Calculated properties

Q: What does r2SCAN, for one domain at 0 K give for MgZn₂O₃ (Imm2, orthorhombic)?
A: The abs(d33) is 0.0 pC/N.

Task: estimate the PBEsol+U, for one domain at 0 K result for NiRhTeO₆ (P4₂nm, tetragonal).
Answer: abs(d33) 0.9 pC/N